Within PBEsol, Ru6Cd5P [Immm] is found to have a lowest zone-center optical phonon frequency (negative if imaginary) of 44.01 1/cm.
In$_2$ZnNi$_9$ [P4/mmm] was studied in PET-OMat-S (machine-learned potential), where its lowest zone-center optical phonon frequency (negative if imaginary) equals 86.81 1/cm.
Sc4Bi3S [Cmmm] was studied in SevenNet-l3i5 (machine-learned potential), where its lowest zone-center optical phonon frequency (negative if imaginary) equals 36.93 1/cm.
Hg$_6$SSe$_2$Te$_3$ [Pmm2] was studied in PET-OMAD-S (machine-learned potential), where its lowest zone-center optical phonon frequency (negative if imaginary) equals 10.54 1/cm.